First-principles data

* reaction RuO(EtCp)* → RuO* + (EtCp)* on Ru(0001): rev-vdW-DF2 (remark: DFT didn't follow the whole path) Ru-C distance in the transition state (breaking bond) 3.16 Å, magnitude of the transition state's imaginary frequency (rigid slab) 41 cm-1, net Bader charge on the adsorbate in the transition state -0.83 e, zero-point correction to the forward barrier -0.10 eV